* CrTi6O12 in P-1: r2SCAN+U opposite-spin valence band edge below the VBM 2.83 eV, opposite-spin CBM relative to the overall CBM 0.23 eV